Simulation summary

crystal  case  functional  remark  mean interoctahedral B–X–B bond angle [°]  max. cell-angle deviation from 90° [°]
perovskite SrTiO3 with 4 Sr replaced by Ca in a supercell of 8 formula units  single SQS, (001) film under -1% biaxial strain, space group Pm, pseudocubic axes a ≤ b  LDA  not checked against measurements; the perovskite cell's tilts and polarity may come from its cation order; for one orientation of the dopants  159.8  0.1